Calculations on GaAl$_6$N$_7$ (R3m) with DFT (LDA) yield a hole mass (harmonic mean over directions) of 0.762 m_e. Calculations on ZnGa$_6$SiN$_8$ (P$\bar{4}$2m) (+1.2% shear strain between [110] and [001]) with AM05 yield a mean electron effective mass of 0.19 m_e. Calculations on ordered GaSe$_{0.5}$S$_{0.5}$ (P$\bar{6}$m2) with DFT (LDA) yield a theoretical smallest direct gap of 0.809 eV. Calculations on GeSc$_4$Te$_7$ (P$\bar{3}$m1) (+1.6% biaxial strain in the (0001) plane) with vdW-DF-cx yield a hole mass (harmonic mean over directions) of 0.500 m_e, an energy relative to the unstrained cell of 4.108 meV/atom and a mean in-plane stress, positive in tension of 1.264 GPa. With DFT-HSE06, we obtain for SnGeSe2 (R-3m) (+1.5% uniaxial strain along [1-100]) (remark: doubtful: the step to a band edge, which was taken from another method's bands, may not hold here) a theoretical band gap of 0.00 eV. Calculations on a two-dimensional (2D) nanosheet of PtSe$_2$ (+1% biaxial strain in its plane) with DFT-PBE yield a lowest optical phonon at the zone centre (negative if imaginary) of 169.0 cm⁻¹. With DFT (LDA), we obtain for TiSnS$_4$ (I$\bar{4}$) a bulk modulus of 22 GPa. With AM05, we obtain for TiTaSi$_4$ (F222) (at 16 GPa) a theoretical band gap of 0.00 eV. Calculations on CsLaNF (R3m) with HSE06@PBE yield a theoretical band gap of 2.49 eV. With HSEsol, we obtain for Cs$_6$AuCuO$_2$ (P$\bar{6}$m2) (+1% biaxial strain in the (0001) plane) a theoretical band gap of 2.38 eV. Calculations on Zr$_2$HfN$_3$ (Immm) with PET-OMat-S (machine-learned potential) yield a volume of 12.0 Å³/atom. With optB88-vdW, we obtain for wurtzite SiGe (P63mc) a volume of 22.2 Å³/atom.